{"compound": "the W2N (fcc metal with ordered N in half of its octahedral holes)(001) / hcp Ru(0001) junction", "system": "listed from the bottom up, matched at 5:15 surface cells, strained by up to 1.8%, each crystal's close-packed rows turned from the last one's by 4°", "method": "PBEsol + Landauer transport", "remark": "the same calculation in r2SCAN missed its lab check on sharp joins of pure metals; an idealized interface; may not be converged", "specific resistance [fΩ m²]": 1.69, "mean electron reflection probability (incident from the lower W2N) [%]": 48.7, "mean electron reflection probability (incident from the upper Ru) [%]": 77.9, "Landauer conductance per area [×10¹⁵ S/m²]": 0.3744}
{"compound": "the Σ21 (4-21)[11-2] symmetric tilt grain boundary in rock-salt ZrN", "method": "r2SCAN + Landauer transport", "remark": "this method missed its lab check on pure metals' clean boundaries; may not be converged", "specific resistance [fΩ m²]": 1.73, "mean electron reflection probability [%]": 66.0, "Landauer conductance per area [×10¹⁵ S/m²]": 0.3807}
{"compound": "bcc Mo(001)/F/bcc Mo(001) junction with 6.7 F atoms per nm²", "system": "stacking from bottom to top, close-packed rows parallel", "method": "PBEsol + Landauer transport", "remark": "the same calculation in r2SCAN missed its lab check on sharp joins of pure metals; an idealized interface", "specific resistance [fΩ m²]": 1.11, "mean electron reflection probability [%]": 58.6, "Landauer conductance per area [×10¹⁵ S/m²]": 0.5277}
{"compound": "the Si-terminated fluorite CoSi2(111) / 8.2 Cl atoms per nm² / Si-terminated fluorite CoSi2(111) junction", "system": "listed from the bottom up, close-packed rows parallel, the two leads aligned", "method": "r2SCAN + Landauer transport", "remark": "this method missed its lab check on sharp joins of pure metals; an idealized interface; a lead's crystal is distorted beside the interface; a lower structure may exist", "specific resistance [fΩ m²]": 99.4, "Landauer conductance per area [×10¹⁵ S/m²]": 0.009937}
{"compound": "(33-61) twin-plane boundary in WC-type WC", "method": "PBEsol + spin-orbit coupling + Landauer transport", "remark": "the same calculation in r2SCAN missed its lab check on pure metals' clean boundaries", "specific resistance [fΩ m²]": 9.98, "mean electron reflection probability [%]": 73.2, "Landauer conductance per area [×10¹⁵ S/m²]": 0.07331}
{"compound": "Σ37 (610)[001] symmetric tilt grain boundary in fcc Au", "method": "PBEsol + spin-orbit coupling + Landauer transport", "remark": "the same calculation in r2SCAN missed its lab check; a lower structure may exist", "specific resistance [fΩ m²]": 0.224, "mean electron reflection probability [%]": 16.4, "Landauer conductance per area [×10¹⁵ S/m²]": 0.7324}
{"compound": "VSi2/O/VSi2 stack ((0001)-oriented C40 leads, 7 O atoms/nm²)", "system": "stacking from bottom to top, close-packed rows parallel", "method": "r2SCAN + Landauer transport", "remark": "this method missed its lab check on sharp joins of pure metals; an idealized interface; its magnetic state is unsure; a lower structure may exist", "specific resistance [fΩ m²]": 3.64, "mean electron reflection probability [%]": 59.1, "Landauer conductance per area [×10¹⁵ S/m²]": 0.1624}
{"compound": "TaN (40-43) twin boundary (WC type)", "method": "r2SCAN + Landauer transport", "remark": "this method missed its lab check on pure metals' clean boundaries; a lower structure may exist; sensitive to the cell, as the crystal has few channels", "specific resistance [fΩ m²]": 96.8, "mean electron reflection probability [%]": 75.6, "Landauer conductance per area [×10¹⁵ S/m²]": 0.007810}